Crystal; Symmetry; Functional; Result
monoclinic Pd3Sn2Ge; P21/m; r²SCAN; "real part of the dielectric function at 633 nm -8.9; imaginary permittivity ε″ at 633 nm 26"
triclinic C14H14MnN10; P-1; r2SCAN+rVV10; "nearest-neighbour C–H distance 1.08 angstrom; smallest nitrogen–nitrogen separation d_min 1.15 angstrom; nearest-neighbour C–N distance 1.29 angstrom; smallest carbon–carbon separation d_min 1.38 angstrom; nearest-neighbour Mn–N distance 2.16 angstrom"